{"compound": "BiNbO4", "space_group": "P3", "method": "r2SCAN", "formation energy [eV per atom]": -2.16}